First-principles data

formula  space group  functional  result
C6H4Cl2N2NiO  P2/c  r²SCAN+rVV10  mean phonon frequency (Ni) 189 cm-1; mean phonon frequency (C) 870 cm-1; mean phonon frequency (O) 592 cm-1; mean phonon frequency (N) 712 cm-1; mean phonon frequency (H) 1657 cm-1; mean phonon frequency (Cl) 183 cm-1
BaGa2B2O7  Cmcm  r2SCAN  mean phonon frequency (Ba) 100 cm-1; mean phonon frequency (Ga) 250 cm-1; mean phonon frequency (B) 901 cm-1; mean phonon frequency (O) 502 cm-1
AlCl4  C2/m  r²SCAN+rVV10  mean phonon frequency (Al) 309 cm-1; mean phonon frequency (Cl) 187 cm-1
orthorhombic aluminum vanadium molybdenum oxide AlVMoO₇  Pnma  r2SCAN  mean phonon frequency (Al) 408 cm-1; mean phonon frequency (V) 387 cm-1; mean phonon frequency (Mo) 319 cm-1; mean phonon frequency (O) 465 cm-1